Computed values

Ni$_{2}$ZrSi in P6$_{3}$/mmc was studied in r2SCAN (remark: doubtful: the differences between the cells may be largely numerical noise or rounding), where its density of states within about 0.2 eV of the Fermi level equals 0.701 states/eV per atom. Within LAK, PtIrBaS$_{6}$ in P312 is found to have a density of states within about 0.2 eV of the Fermi level of 0.883 states/eV per atom.